BiSbTe3 in #160, 2D form, 1-layer-thick film by LDA+SOC → ionization potential (IP) 5.22 eV